Computed values

| formula | system | functional | remark | result |
|---|---|---|---|---|
| amorphous Ga-Zn oxide (Ga:Zn = 1:5) | O atom (neighbours Ga at 1.84 Å (which has 3 O), Ga at 1.87 Å (4 O), Zn at 1.97 Å (4 O); 3.18 Å from the defect) at an O vacancy holding one H (charge 0; as H on metal; the missing O was bonded to 1 Ga and 2 Zn; nearest metals Zn at 1.8 Å, Zn at 2.1 Å, Zn at 2.7 Å, Zn at 2.8 Å and Ga at 2.8 Å) | LAK on r2SCAN geometries | a learned potential made the glass; the structure isn't a minimum in HSE06; this form is never the stable one in HSE06 | s contribution to the local spin moment in the PAW sphere 0.007 electrons; p contribution to the atom's net spin in its projector augmented-wave (PAW) sphere 0.085 electrons |
| amorphous InGaZnO_x (In/Ga/Zn molar ratio 1/1/2) | In atom (neighbours O at 2.13, 2.17, 2.17, 2.18, 2.21 and 2.31 Å; nearest metal Zn at 3.01 Å; 3.83 Å from the defect) at interstitial H (charge 0; as H on metal; nearest metals Zn at 1.7 Å, Zn at 2.0 Å, Ga at 2.6 Å, Ga at 3.3 Å and In at 3.3 Å) | HSE06 on r2SCAN geometries | a learned potential made the glass; the structure isn't a minimum in HSE06; this form is never the stable one in HSE06 | s contribution to the local spin moment in the PAW sphere -0.003 electrons; p contribution to the atom's net spin in its projector augmented-wave (PAW) sphere -0.002 electrons; local d spin magnetization in the PAW sphere 0.001 electrons |
| amorphous indium-gallium oxide (1:2 In:Ga) | O atom (neighbours Ga at 1.85 Å (which has 3 O), Ga at 1.87 Å (4 O), Ga at 2.06 Å (6 O); 2.7 Å from the defect) at an O vacancy (charge +1; the missing O was bonded to 1 In and 2 Ga; nearest metals Ga at 1.5 Å, Ga at 1.9 Å, In at 2.4 Å, Ga at 3.5 Å and Ga at 3.5 Å) | LAK on r2SCAN geometries | a learned potential made the glass; this form is never the stable one in HSE06 | s contribution to the local spin moment in the PAW sphere 0.004 electrons; p contribution to the atom's net spin in its projector augmented-wave (PAW) sphere 0.066 electrons |
| low-density a-InGaZnO₄ (ρ = 4.75 g/cm³) | O atom (neighbours Ga at 1.86 Å (which has 4 O), Ga at 1.87 Å (3 O), Ga at 1.94 Å (4 O); 3.0 Å from the defect) at an O vacancy (charge +1; the missing O was bonded to 1 Ga and 2 Zn; nearest metals Ga at 1.8 Å, Zn at 2.6 Å, Zn at 2.8 Å, In at 3.0 Å and Ga at 3.7 Å) | DFT (r2SCAN) | a learned potential made the glass; this form is never the stable one in HSE06 | s contribution to the local spin moment in the PAW sphere 0.005 electrons; p contribution to the atom's net spin in its projector augmented-wave (PAW) sphere 0.055 electrons |
| amorphous indium-gallium oxide (1:5 In:Ga) | Ga atom (neighbours O at 1.86, 1.86, 1.89 and 1.89 Å; H at 2.07 Å; nearest metal In at 2.98 Å; 2.07 Å from the defect) at interstitial H (charge 0; as H on metal; nearest metals Ga at 2.1 Å, Ga at 2.1 Å, Ga at 2.6 Å, Ga at 3.0 Å and Ga at 3.1 Å) | DFT (r2SCAN) | a learned potential made the glass; this form is never the stable one in HSE06 | s contribution to the local spin moment in the PAW sphere -0.007 electrons; p contribution to the atom's net spin in its projector augmented-wave (PAW) sphere -0.004 electrons; local d spin magnetization in the PAW sphere 0.012 electrons |
| amorphous gallium-zinc oxide (5:1 Ga:Zn) | O atom (neighbours Ga at 1.86 Å (which has 3 O), Ga at 1.96 Å (5 O), Ga at 2.05 Å (6 O), Ga at 2.19 Å (5 O); 2.83 Å from the defect) at an O vacancy (charge +1; the missing O was bonded to 3 Ga; nearest metals Ga at 1.8 Å, Ga at 2.0 Å, Ga at 2.3 Å, Ga at 3.2 Å and Ga at 3.7 Å) | HSE06 on r2SCAN geometries | a learned potential made the glass; this form is never the stable one in HSE06 | s contribution to the local spin moment in the PAW sphere 0.007 electrons; p contribution to the atom's net spin in its projector augmented-wave (PAW) sphere 0.044 electrons |
| amorphous InGaZnO_x (In/Ga/Zn molar ratio 3/1/2) | In atom (neighbours O at 2.04, 2.13, 2.16, 2.26, 2.33 and 2.37 Å; nearest metal Zn at 3.03 Å; 3.87 Å from the defect) at interstitial H (charge 0; as H on metal; nearest metals Zn at 1.7 Å, Zn at 1.8 Å, Zn at 3.0 Å, In at 3.6 Å and In at 3.7 Å) | LAK on r2SCAN geometries | a learned potential made the glass; the structure isn't a minimum in HSE06; this form is never the stable one in HSE06 | s contribution to the local spin moment in the PAW sphere -0.003 electrons; p contribution to the atom's net spin in its projector augmented-wave (PAW) sphere -0.002 electrons; local d spin magnetization in the PAW sphere 0.000 electrons |
| amorphous InGaZnO_x (In/Ga/Zn molar ratio 3/1/1) | O atom (neighbours In at 2.16 Å (which has 6 O), In at 2.16 Å (4 O), In at 2.19 Å (5 O), In at 2.34 Å (6 O); 3.25 Å from the defect) at an O vacancy (charge +1; the missing O was bonded to 1 In and 3 Zn; nearest metals In at 2.1 Å, Zn at 2.2 Å, Zn at 2.5 Å, Zn at 2.7 Å and Zn at 3.3 Å) | DFT (r2SCAN) | a learned potential made the glass; it may ionize in a larger cell; this form is never the stable one in HSE06 | s contribution to the local spin moment in the PAW sphere 0.008 electrons; p contribution to the atom's net spin in its projector augmented-wave (PAW) sphere 0.033 electrons |
| amorphous In-Ga oxide (In:Ga = 2:1) | O atom (neighbours Ga at 1.87 Å (which has 4 O), Ga at 1.88 Å (3 O), Ga at 2.10 Å (6 O); 2.67 Å from the defect) at an O vacancy (charge +1; the missing O was bonded to 2 In and 2 Ga; nearest metals Ga at 1.8 Å, In at 2.5 Å, Ga at 2.6 Å, In at 2.8 Å and Ga at 3.4 Å) | LAK on r2SCAN geometries | a learned potential made the glass; it may ionize in a larger cell; this form is never the stable one in HSE06 | s contribution to the local spin moment in the PAW sphere 0.009 electrons; p contribution to the atom's net spin in its projector augmented-wave (PAW) sphere 0.064 electrons |
| amorphous Ga-Zn oxide (Ga:Zn = 2:1) | Zn atom (neighbours O at 1.91, 1.95, 2.05 and 2.09 Å; nearest metal Ga at 2.85 Å; 5.24 Å from the defect) at an O vacancy holding one H (charge 0; as H on metal; the missing O was bonded to 2 Ga and 1 Zn; nearest metals Ga at 1.7 Å, Ga at 2.1 Å, Zn at 2.2 Å, Ga at 3.1 Å and Ga at 3.3 Å) | LAK on r2SCAN geometries | a learned potential made the glass; it may ionize in a larger cell; this form is never the stable one in HSE06 | s contribution to the local spin moment in the PAW sphere 0.003 electrons; p contribution to the atom's net spin in its projector augmented-wave (PAW) sphere 0.003 electrons; local d spin magnetization in the PAW sphere 0.002 electrons |
| amorphous In-Ga-Zn oxide (In:Ga:Zn = 1:2:1) | Ga atom (neighbours O at 1.80, 1.85 and 1.86 Å; nearest metal Zn at 2.81 Å; 1.59 Å from the defect) with the most spin in its sphere at an O vacancy holding one H (charge 0; as H on metal; the missing O was bonded to 2 Ga and 1 Zn; nearest metals Ga at 1.6 Å, Zn at 2.1 Å, Ga at 2.3 Å, Ga at 3.1 Å and Zn at 3.1 Å) | HSE06 on r2SCAN geometries | a learned potential made the glass; this form is never the stable one in HSE06 | s contribution to the local spin moment in the PAW sphere 0.080 electrons; p contribution to the atom's net spin in its projector augmented-wave (PAW) sphere 0.112 electrons; local d spin magnetization in the PAW sphere 0.013 electrons |
| amorphous InGaZnO_x (In/Ga/Zn molar ratio 1/1/4) | H atom (neighbours Zn at 1.77 Å (which has 4 O), In at 1.94 Å (4 O), Zn at 1.95 Å (3 O); nearest O at 2.54 and 2.61 Å) at an O vacancy holding two H (charge +1; as two H on metals; the missing O was bonded to 2 In and 2 Zn; nearest metals Zn at 2.0 Å, In at 2.0 Å, Zn at 2.2 Å, In at 2.9 Å and Ga at 3.0 Å) | LAK on r2SCAN geometries | a learned potential made the glass; the structure isn't a minimum in HSE06; this form is never the stable one in HSE06 | s contribution to the local spin moment in the PAW sphere 0.017 electrons |
| amorphous InGaZnO_x (In/Ga/Zn molar ratio 2/3/1) | In atom (neighbours O at 2.11, 2.11, 2.12, 2.19 and 2.25 Å; nearest metal In at 3.14 Å; 2.17 Å from the defect) at an O vacancy (charge +1; the missing O was bonded to 3 In; nearest metals In at 1.7 Å, In at 2.2 Å, In at 2.3 Å, Ga at 3.1 Å and Zn at 3.4 Å) | DFT (r2SCAN) | a learned potential made the glass; this form is never the stable one in HSE06 | s contribution to the local spin moment in the PAW sphere 0.012 electrons; p contribution to the atom's net spin in its projector augmented-wave (PAW) sphere 0.008 electrons; local d spin magnetization in the PAW sphere 0.006 electrons |
| am-Ga₂O₃ | O atom (neighbours Ga at 1.84 Å (which has 4 O), Ga at 1.95 Å (4 O), Ga at 2.06 Å (5 O); 3.09 Å from the defect) at an O vacancy holding one H (charge 0; as H on metal; the missing O was bonded to 3 Ga; nearest metals Ga at 1.6 Å, Ga at 2.0 Å, Ga at 2.1 Å, Ga at 3.3 Å and Ga at 3.4 Å) | LAK on r2SCAN geometries | a learned potential made the glass; this form is never the stable one in HSE06 | s contribution to the local spin moment in the PAW sphere 0.006 electrons; p contribution to the atom's net spin in its projector augmented-wave (PAW) sphere 0.040 electrons |
| amorphous InGaZnO_x (In/Ga/Zn molar ratio 2/1/2) | In atom (neighbours O at 2.08, 2.11, 2.12 and 2.18 Å; H at 2.04 Å; nearest metal Zn at 2.97 Å; 2.04 Å from the defect) at interstitial H (charge 0; as H on metal; nearest metals Zn at 1.7 Å, In at 2.0 Å, Zn at 3.1 Å, In at 3.2 Å and Ga at 3.3 Å) | LAK on r2SCAN geometries | a learned potential made the glass; the structure isn't a minimum in HSE06; this form is never the stable one in HSE06 | s contribution to the local spin moment in the PAW sphere -0.004 electrons; p contribution to the atom's net spin in its projector augmented-wave (PAW) sphere 0.005 electrons; local d spin magnetization in the PAW sphere 0.014 electrons |
| amorphous indium-gallium oxide (1:1 In:Ga) | Ga atom (neighbours O at 1.86, 1.88 and 1.90 Å; nearest metal Ga at 3.11 Å; 1.95 Å from the defect) with the most spin in its sphere at an O vacancy (charge +1; the missing O was bonded to 3 Ga; nearest metals Ga at 1.8 Å, Ga at 2.0 Å, Ga at 2.5 Å, In at 3.4 Å and Ga at 3.9 Å) | HSE06 on r2SCAN geometries | a learned potential made the glass; it may ionize in a larger cell; this form is never the stable one in HSE06 | s contribution to the local spin moment in the PAW sphere 0.162 electrons; p contribution to the atom's net spin in its projector augmented-wave (PAW) sphere 0.109 electrons; local d spin magnetization in the PAW sphere 0.003 electrons |
| amorphous InGaZnO_x (In/Ga/Zn molar ratio 2/1/1) | In atom (neighbours O at 2.11, 2.15, 2.16, 2.18, 2.23 and 2.33 Å; nearest metal In at 3.07 Å; 3.88 Å from the defect) at an O vacancy (charge +1; the missing O was bonded to 2 In and 2 Zn; nearest metals In at 2.1 Å, Zn at 2.2 Å, In at 2.3 Å, Zn at 2.5 Å and Zn at 3.5 Å) | DFT (r2SCAN) | a learned potential made the glass; it may ionize in a larger cell; this form is never the stable one in HSE06 | s contribution to the local spin moment in the PAW sphere 0.002 electrons; p contribution to the atom's net spin in its projector augmented-wave (PAW) sphere -0.001 electrons; local d spin magnetization in the PAW sphere 0.000 electrons |
| amorphous In-Zn oxide (In:Zn = 1:1) | O atom (neighbours Zn at 2.00 Å (which has 5 O), In at 2.21 Å (6 O), In at 2.24 Å (6 O), Zn at 2.36 Å (6 O); 2.41 Å from the defect) at interstitial H (charge 0; as H on metal; nearest metals Zn at 1.7 Å, In at 2.1 Å, In at 2.4 Å, In at 3.0 Å and In at 3.3 Å) | DFT (r2SCAN) | a learned potential made the glass; the structure isn't a minimum in HSE06; this form is never the stable one in HSE06 | s contribution to the local spin moment in the PAW sphere 0.004 electrons; p contribution to the atom's net spin in its projector augmented-wave (PAW) sphere 0.137 electrons |
| amorphous In-Zn oxide (In:Zn = 2:1) | H atom (neighbours Zn at 1.72 Å (which has 4 O), In at 2.30 Å (6 O); nearest O at 2.40 and 2.52 Å) with the most spin in its sphere at interstitial H (charge 0; as H on metal; nearest metals Zn at 1.7 Å, In at 2.3 Å, Zn at 2.4 Å, Zn at 2.6 Å and In at 3.2 Å) | DFT (r2SCAN) | a learned potential made the glass; the structure isn't a minimum in HSE06; this form is never the stable one in HSE06 | s contribution to the local spin moment in the PAW sphere 0.208 electrons |
| amorphous gallium-zinc oxide (1:1 Ga:Zn) | Ga atom (neighbours O at 1.81, 1.81, 1.85 and 1.91 Å; nearest metal Ga at 2.96 Å; 4.61 Å from the defect) at an O vacancy (charge +1; the missing O was bonded to 1 Ga and 2 Zn; nearest metals Ga at 1.6 Å, Zn at 1.6 Å, Zn at 2.5 Å, Ga at 3.3 Å and Ga at 3.3 Å) | DFT (r2SCAN) | a learned potential made the glass; this form is never the stable one in HSE06 | s contribution to the local spin moment in the PAW sphere 0.003 electrons; p contribution to the atom's net spin in its projector augmented-wave (PAW) sphere 0.005 electrons; local d spin magnetization in the PAW sphere 0.002 electrons |
| amorphous InGaZnO_x (In/Ga/Zn molar ratio 1/3/2) | Ga atom (neighbours O at 1.84, 1.86 and 1.86 Å; nearest metal Ga at 2.85 Å; 1.84 Å from the defect) with the most spin in its sphere at an O vacancy holding one H (charge 0; as H on metal; the missing O was bonded to 3 Ga; nearest metals Ga at 1.8 Å, Ga at 1.8 Å, Ga at 2.0 Å, Ga at 3.5 Å and Zn at 3.5 Å) | DFT (r2SCAN) | a learned potential made the glass; it may ionize in a larger cell; this form is never the stable one in HSE06 | s contribution to the local spin moment in the PAW sphere 0.077 electrons; p contribution to the atom's net spin in its projector augmented-wave (PAW) sphere 0.081 electrons; local d spin magnetization in the PAW sphere 0.008 electrons |
| amorphous In-Ga-Zn oxide (In:Ga:Zn = 5:1:3) | In atom (neighbours O at 2.11, 2.11, 2.12, 2.14 and 2.15 Å; nearest metal Ga at 3.05 Å; 4.4 Å from the defect) at an O vacancy (charge +1; the missing O was bonded to 3 In and 1 Zn; nearest metals Zn at 1.8 Å, In at 2.1 Å, In at 2.2 Å, In at 2.8 Å and Zn at 3.0 Å) | LAK on r2SCAN geometries | a learned potential made the glass; it may ionize in a larger cell; this form is never the stable one in HSE06 | s contribution to the local spin moment in the PAW sphere 0.007 electrons; p contribution to the atom's net spin in its projector augmented-wave (PAW) sphere 0.004 electrons; local d spin magnetization in the PAW sphere 0.001 electrons |
| amorphous In-Zn oxide (In:Zn = 1:3) | In atom (neighbours O at 2.04, 2.04, 2.11 and 2.22 Å; nearest metal Zn at 2.96 Å; 2.32 Å from the defect) at an O vacancy (charge +1; the missing O was bonded to 2 In and 1 Zn; nearest metals Zn at 1.8 Å, In at 2.2 Å, In at 2.3 Å, Zn at 3.2 Å and Zn at 3.3 Å) | HSE06 on r2SCAN geometries | a learned potential made the glass; it may ionize in a larger cell; this form is never the stable one in HSE06 | s contribution to the local spin moment in the PAW sphere 0.006 electrons; p contribution to the atom's net spin in its projector augmented-wave (PAW) sphere 0.006 electrons; local d spin magnetization in the PAW sphere 0.004 electrons |
| amorphous InGaZnO_x (In/Ga/Zn molar ratio 1/4/1) | In atom (neighbours O at 2.14, 2.15, 2.17, 2.19, 2.22 and 2.39 Å; nearest metal Ga at 3.04 Å; 4.05 Å from the defect) at an O vacancy holding two H (charge +1; as H2; the missing O was bonded to 1 In and 2 Ga; nearest metals Ga at 2.1 Å, In at 2.5 Å, Ga at 2.6 Å, Ga at 2.9 Å and Ga at 3.4 Å) | DFT (r2SCAN) | a learned potential made the glass; this form is never the stable one in HSE06 | s contribution to the local spin moment in the PAW sphere 0.002 electrons; p contribution to the atom's net spin in its projector augmented-wave (PAW) sphere 0.000 electrons; local d spin magnetization in the PAW sphere 0.000 electrons |